Computed values

With rev-vdW-DF2//r2SCAN+rVV10, we obtain for the etch reaction ScF3(s) + 2 CH3CN(g) → ScF3(CH3CN)2(g) of bulk ScF3 in Pm-3m (remark: only r2SCAN+rVV10 has a lab check's verdict) an energy of the overall reaction per atom removed of 1.45 eV.
Calculations on gaseous triplet CuH(acac)(CH3) (acac: acetylacetonate) with ωB97X-D3(BJ) (remark: a species has a lower, rearranged form; a species is a high-lying triplet, not what would really form) yield a permanent electric dipole moment (μ) of 3.44 D.
With rev-vdW-DF2, we obtain for Al(CH3)3Cl* dissociation into Al(CH3)3* and Cl* on Al-terminated Al3Ta(110) with 8.6 preadsorbed C atoms per nm² (supercell area of 1.4 nm²) (remark: this method missed its lab check on clean surfaces' barriers; the surface itself rearranges; the layer rearranges into a lower form than its reference; the layer has a lower arrangement that the search missed; counts from the reactant's rearranged layer; may include a further rebuilding of the surface) a barrier height from the adsorbed reactant to the transition state of 0.45 eV.
With r2SCAN on HSE06 geometries, we obtain for W on Hf's site next to Y on Hf's site in monoclinic HfO2 in P21/c (charge 0, spin 1/2, about C1 symmetry, nucleus: W with 7 O at 1.92 to 2.22 Å, part of the defect and with the most spin) a site spin magnetisation (Voronoi-cell integration) of 0.738 electrons.
Calculations on a substitutional hafnium impurity at the tantalum site in cubic TaC with DFT-PBEsol (remark: not checked against measurements) yield a V_rel of 2.1 Å3, a formation energy sensitivity to equibiaxial tensile strain in the (001) plane, ∂E_form/∂ε of -76 meV/% and a ∂E_form/∂ε for [100] uniaxial loading with free lateral relaxation, tensile strain positive of -33 meV/%.
With HSE06 ΔSCF on r2SCAN+rVV10 geometries, we obtain for a C atom (in C9H21O3Ti; bonded to H, O and 2 C; one of 3 alike) of the adsorbed product of the step O-H* + Ti(OiPr)4 → O-Ti(OiPr)3* + iPrOH on anatase TiO2(001) hydroxylated to 4.7 terminal OH groups/nm² (θ = 0.78 nm⁻²) (remark: not checked against measurements; the real surface's full reconstruction is left out; the product may have lower forms) a core-level C 1s binding-energy shift (relative to C bonded to H, O and 2 C in gaseous Ti(OiPr)4) of -0.44 eV.
Calculations on NH3-assisted H2O2 oxidation of the Si–H bond in SiH2(SiH3)-H in water (Si cluster model) (multi-step oxidation pathway, 3 extra explicit waters, 1 mol L⁻¹ pre-associated etchant) with DLPNO-CCSD(T)/CBS//B3LYP-D4 plus ωB97M-V/SMD solvation (remark: this method missed its lab check) yield a ΔG(separated reactants → reactant complex) at 25 °C of 30.1 kJ mol⁻¹, a Gibbs free energy change at 25 °C from the separated reactants to transition state 1 (Si-O bond-forming step) of 70.3 kJ mol⁻¹, a ΔG(INT) vs. separated reactants (adduct, 25 °C) of 64.5 kJ mol⁻¹, a relative Gibbs energy of TS2 at 25 °C (forming H–O, breaking Si–H and O–O, separated reactants = 0) of 104.8 kJ mol⁻¹ and a Gibbs free energy change from the separated reactants to the product complex at 25 °C of -398.0 kJ mol⁻¹.
With hybrid DFT (HSE06), we obtain for a nitrogen–nitrogen defect pair (N_O–N_O) in hexagonal La2O3 in P-3m1, #164 (charge +3, spin 1/2, on the O site with 4 La at a mean 2.39 Å and the O site with 4 La at a mean 2.39 Å, about Ci symmetry, nucleus: La with 6 O at 2.34 to 2.71 Å and 1 N at 2.98 Å, 2.98 Å from the atom with the most spin, mean of 2 alike) (remark: the isotropic part lacks core polarization) a ¹³⁹La A-tensor principal component (smallest in magnitude) of -3.21 MHz, a principal ¹³⁹La hyperfine coupling of second-largest magnitude of -3.70 MHz and a ¹³⁹La A-tensor principal component (largest in magnitude) of -4.15 MHz.
With PBEsol ΔSCF on HSE06 geometries, we obtain for an O atom (bonded to 1 H at 1.00 Å, 1 Ga at 1.87 Å and 1 In at 2.13 Å; bonded to the added H; 2.5 Å into the amorphous InGa3Zn2O8 from the interface) at a Ga vacancy with added H (charge -2; 3.0 Å into the amorphous InGa3Zn2O8 from the interface) in a stack of amorphous HfO2 on an amorphous InGa3Zn2O8 substrate (remark: atoms' shifts narrowly missed their lab check; one small model of the interface; includes a wider rearrangement of the stack; an unsure alignment) a defect-induced shift in the O 1s binding energy of the same atom of 1.15 eV, an O 1s core-level shift in the initial-state approximation, with respect to the same atom in the absence of the defect of 0.65 eV and a final-state contribution to the O 1s core-level shift relative to the same atom without the defect of 0.50 eV.
With HSE06 on r2SCAN geometries, we obtain for an O atom (bonded to 1 In and 2 Zn; to 1 In, 1 Ga and 2 Zn without the defect; 2.49 Å from the defect) at an O vacancy with two H 2.2 and 4.7 Å away (charge +2; as one H on metal and a hydroxyl; the missing O was bonded to 2 In, 1 Ga and 1 Zn; the metals nearest to the vacant site are Zn at 2.0 Å, Ga at 2.1 Å, In at 2.5 Å, In at 2.9 Å and Ga at 3.2 Å) in non-crystalline In–Ga–Zn oxide with [In]:[Ga]:[Zn] = 1:2:1 (remark: such values missed their lab check; a learned potential made the glass) a nuclear quadrupole coupling constant C_Q of ¹⁷O of 5.15 MHz.
With r2SCAN+rVV10, we obtain for the band of the rock of CH3 bonded to N (mixed with the antisymmetric N-C stretch of CH3 bonded to N; the 2nd highest in wavenumber of 4 such; 10 modes per cell) at the reacting site after the step Hf(NMe2)4 → Hf(NMe2)3* + NMe2* on pristine Ru(0001) slab (1.0 nm² surface cell) (remark: not checked against measurements; the product may have lower forms) an infrared intensity per cell for polarization perpendicular to the surface of 2.9 km/mol.
With PBE0-D3(BJ)/SMD//B3LYP-D4, we obtain for the aqueous cleavage of the Si-O bond of Si(CH3)2-O in the ring Si(CH3)2O(SiH2O)2 (a cluster model of a low-k organosilicate) by HF2⁻ (3 extra explicit H2O, [etchant] = 1 M, associative pathway) (remark: this method missed its lab check) a ΔG(separated reactants → reactant complex) at 25 °C of 29.7 kJ mol⁻¹, a Gibbs free energy change at 25 °C from the separated reactants to transition state 1 (Si-F bond-forming step) of 95.2 kJ mol⁻¹, a ΔG(INT) vs. separated reactants (adduct, 25 °C) of 72.1 kJ mol⁻¹, a ΔG‡ of the second TS (Si–O scission with H transfer, 25 °C) measured from the separated reactants of 72.8 kJ mol⁻¹ and a Gibbs free energy change from the separated reactants to the product complex at 25 °C of 16.1 kJ mol⁻¹.
Calculations on P on Se's site in zinc-blende ZnSe in F-43m (in its lowest form at each charge) with HSEsol (remark: not checked against measurements) yield a (0/-1) charge transition level above the VBM of 0.31 eV, a dε(0/-1)/dP, referenced to the VBM of -6 meV/GPa and a pressure coefficient of EC − ε(0/-1) of 73 meV/GPa. As measured, ZnSe (F-43m) has a defect level above the valence band of 500 meV (for P, acceptor, deeper of two listed levels).
With r2SCAN + T-matrix and Boltzmann transport, we obtain for an interstitial arsenic atom in B1 MgO (defect charge -1, concentration 1e20 cm⁻³, carrier-phonon scattering not included) (remark: this method missed its lab check on dopants that give free carriers; the defect's scattering is probably a little low) a phonon thermal conductivity kph at 300 K for a Casimir length of 20 nm of 12.9 W/mK, a phonon thermal conductivity kph at 300 K for a Casimir length of 100 nm of 17.8 W/mK and a phonon thermal conductivity kph at 300 K for a Casimir length of 1000 nm of 22.3 W/mK.
With DFT (r2SCAN), we obtain for an O atom (bonded to 1 Ga and 2 Zn; 3.82 Å from the defect) at an O vacancy (charge +2; the missing O was bonded to 2 Ga and 1 Zn; nearest metals Ga at 2.0 Å, Ga at 2.1 Å, Zn at 2.5 Å, Ga at 3.3 Å and Ga at 3.4 Å) in Ga-Zn-O in the amorphous phase (Ga:Zn at. ratio 1:1) (remark: not checked against measurements; a learned potential made the glass; without the cell's charged background, about 0.2 eV higher per unit of positive charge; with the core hole its sign may differ) an initial-state chemical shift of the O 1s binding energy from its mean in the defect-free film of -0.51 eV and an initial-state oxygen 1s core-electron binding energy minus that of the same atom without the defect of 0.00 eV.
With harmonic transition-state theory on rev-vdW-DF2, we obtain for the HCOOH* → COOH* + H* step on rhodium(111) carrying 2.5 preadsorbed N,N'-dimethylacetamidinate (Me-amd) ligands per nm² (1.57 nm² cell, Me-amd: N,N'-dimethylacetamidinate) (remark: this method missed its lab check on clean surfaces' barriers; the barrier may be too high, as the path starts above the reactants' lowest state) a log10(k1/s⁻¹), forward step, T = 200 °C of 7.5, a log10(k1/s⁻¹), forward step, T = 300 °C of 8.2, a log10(k1/s⁻¹), forward step, T = 400 °C of 8.6 and a log10 of the backward rate constant in site⁻¹ s⁻¹ at 300 °C and unit coverages of 3.1.
With rev-vdW-DF2, we obtain for SiH3 adsorbed on Si-terminated Mo3Si(110) precovered with 17.0 O per nm² (1.35 nm² cell) (remark: the surface itself rearranges; the layer rearranges into a lower form than its reference; the layer has a lower arrangement that the search missed; the search may have missed a lower arrangement of the layer; may include a further rebuilding of the surface) a d_min(Si_ads-Si_surf) of 2.33 Å and a d(Si–H) in the adsorbate of 1.49 Å.
Calculations on the reaction 1/2 [Cu(Me-amd)]2(g) + Al(CH3)3(g) → Cu(s) + Al(Me-amd)(CH3)2(g) + CH3(g) (Me-amd: N,N'-dimethylacetamidinate) with RPBE//rev-vdW-DF2 (remark: this method missed its lab check, putting depositions too far uphill) yield an electronic contribution to the reaction energy of -0.11 eV, a reaction free energy at 200 °C with each gas at 1 bar of -0.56 eV, a reaction free energy at 300 °C with each gas at 1 bar of -0.63 eV and a reaction free energy at 400 °C with each gas at 1 bar of -0.71 eV.
Calculations on the isolated neutral Re–Os diatomic system (lowest-energy electronic solution found, head-on encounter, energy as ECM) with scalar-relativistic r2SCAN (remark: not checked against measurements) yield a minimum approach distance at an energy of 300 eV of 0.989 Å, a minimum approach distance at an energy of 1000 eV of 0.765 Å and a minimum approach distance at an energy of 3000 eV of 0.582 Å.
Calculations on the reaction In-O-H* + InMe3 → In-O-InMe2* + CH4 (next cycle's ligand exchange; following O-H* + InMe3 → O-InMe2* + CH4 and then O-InMe2* + H2O → O-InMe(OH)* + CH4 and then O-InMe(OH)* + H2O → O-In(OH)2* + CH4; the grafted In is bonded to one O and one OH of the surface) on (101) face of α-cristobalite (SiO2) bearing 4.9 single silanols (≡Si–OH) per square nanometre (cell area 1.63 nm²) with r2SCAN+rVV10 (remark: the reference surface relaxed to a lower form; the starting fragment isn't quite the equation's) yield a TS bond length of the new H-C bond of 1.59 Å, a TS bond length of the new In-O bond of 3.22 Å, a TS bond length of the scissile O-H bond of 1.12 Å, a TS bond length of the scissile In-C bond of 2.34 Å and a saddle-point imaginary-mode frequency (lower bound) of 315 1/cm.
Calculations on Al(CH3COCHCOCH3)Cl2 on the Al-terminated (10-11) facet of Ni2Al3 (acac: acetylacetonate) with optB88-vdW//rev-vdW-DF2 (remark: the same calculation in rev-vdW-DF2 missed its lab check) yield an adsorption energy ΔE_ads (exothermic negative) of -2.95 eV and a formation energy with Al(s), CH4(g), H2O(g), HCl(g) and H2(g) as reference species of -2.28 eV.
Calculations on the removal of one surface atom as GaF3(g) on GaN(10-10) with one OH on each top Ga and one H on each top N, after adsorption of 4.1 HF per nm² (0.99 nm² supercell) with RPBE//r2SCAN+rVV10 (remark: not checked against measurements; a rebuilt layer, which a real surface needn't reach; an upper bound) yield a minimum removal energy over the sites sampled, any ligands coming from the surface of 4.21 eV.
With r2SCAN+rVV10, we obtain for a RhAl(110)/Pca2_1-ZrO2(001)/RhAl(110) heterostructure under short-circuit boundary conditions (8 cation planes thick, CsCl-type RhAl strained to fit the film, abrupt single-domain model, polarization counted from cubic fluorite, polarized from bottom to top, with one O moved from the film's outermost layer into the electrode at the top interface, one per 80 Å², neutral cell) (remark: not checked against measurements; an electrode reconstructed; the defect may be spread over several sites) a number of electrons donated by the defect to the bottom electrode's own atoms (Bader analysis) of -0.21, a defect-induced change in total Bader electron population of the top electrode's host atoms of -0.47, a Bader partial charge of the migrated O of -1.49 e and a penetration depth of the moved O into the electrode, measured from its first metal plane of 1.11 Å.
With hybrid DFT (HSE06), we obtain for a Ga vacancy near the interface of pseudomorphic Al0.25Ga0.75N on GaN(0001) (3.5 Å into the Al0.25Ga0.75N from interface 2, the N face, (000-1), of GaN against Al0.25Ga0.75N, at a site bonded to 4 N, Fermi level at the VBM of GaN, against α-Ga) (remark: one site in one model; a hybrid's energy for a metal is a doubtful reference; not checked against measurements) a formation energy of the defect with charge q = 0 of 7.85 eV, a formation energy of the defect with charge q = -1 of 9.20 eV, a formation energy of the defect with charge q = -2 of 10.90 eV and a formation energy of the defect with charge q = -3 of 13.01 eV.